First-principles data

Zr2Pt2AlSb [I-42d] | PET-OMat-S (machine-learned potential) | formation energy per atom: -1.04 eV per atom
Sc4In2YN7 [R3m, rhombohedral] | BEEF-vdW (remark: doubtful: it includes the strain energy of another functional's geometry) | formation energy per atom: -1.19 eV per atom
InSb3STe2Se3 [Cm, monoclinic] | r²SCAN+D3(BJ)-ATM | formation energy per atom: -0.32 eV per atom
CaZrO3 [R3c] | SevenNet-0+D3(BJ) (machine-learned potential) | formation energy per atom: -3.36 eV per atom; vs expt.: CaZrO3 (Pnma): formation enthalpy -1766.9 kJ/mol (298 K)
Ag3B [P6_322, hexagonal] | PBEsol | formation energy per atom: 0.47 eV per atom
Ti2Cr [Cmcm, orthorhombic] | SOGGA | formation energy per atom: 0.06 eV per atom
RhPt3 [Pmmm, orthorhombic] | r²SCAN+rVV10 (remark: doubtful: it includes the strain energy of another functional's geometry) | formation energy per atom: -0.01 eV per atom
HfZr3Ga4Sb4 [I4mm, tetragonal] | PET-OMAD-S (machine-learned potential) | formation energy per atom: -0.51 eV per atom